Within evGW0 from r²SCAN, Cs$_{4}$NaSnWO$_{3}$F$_{9}$ (space group P2$_{1}$/m, monoclinic) is found to have a least direct gap by evGW0 of 7.28 eV. Within r²SCAN+rVV10, a PtSbI(1-11) slab (space group P-1, triclinic) is found to have a surface energy of 0.4 J/m². Sr$_{2}$HfGeO$_{6}$ (space group I4/m, tetragonal) was studied in r²SCAN, where its volume equals 12 Å³ per atom. LiCu$_{2}$O$_{4}$ (space group Fd-3m, cubic) was studied in r²SCAN, where its magnetic moment equals 0.4 μB per atom. Within HSE, ScIn7O12 (space group C2/c) is found to have a computed least direct gap of 2.97 eV and a computed band gap with spin-orbit coupling of 2.97 eV. Ca$_{2}$U$_{2}$O$_{7}$ (space group Fd-3m, cubic) was studied in r²SCAN, where its formation energy equals -3.5 eV per atom. Within the study of doping limits (r²SCAN, against HSE06's band edges), RbNbS$_{2}$ (space group P6$_{3}$/mmc, hexagonal) is found to have a p-type doping limit above the valence-band top of -2.15 eV and a n-type doping limit below the conduction-band bottom of 1.95 eV. Within r²SCAN, Ge2SiO6 (space group P42/mnm) is found to have a density of 5.66 g/cm³, an energy above competing phases of 62 meV/atom and a cohesive energy of 5.43 eV/atom. Ag$_{2}$Au$_{4}$Ga$_{3}$Al$_{3}$O$_{12}$ (space group C2/m, monoclinic) (ISPIN = 1) was studied in HSE, where its formation energy equals -1.6 eV per atom. La$_{2}$LuGa$_{4}$AlO$_{12}$ (space group I4$_{1}$/acd, tetragonal) (start: r²SCAN) was studied in GW (G0W0@r²SCAN), where its computed band gap equals 5.9 eV. FeNi$_{4}$N (space group Cmmm, orthorhombic) was studied in r²SCAN, where its bulk modulus equals 199 GPa. Within r²SCAN, a Be$_{2}$GeSiN$_{4}$(110) slab (space group Pc, monoclinic) (remark: may be polar) is found to have a surface energy of 2.3 J/m².